- Sr₃GeO₅ (P4̄3m, cubic): DD-PBE0 calculated Eg 5.09 eV
- Na₂BiInSe₄ (P2/m, monoclinic): PBEsol incompressibility 39 GPa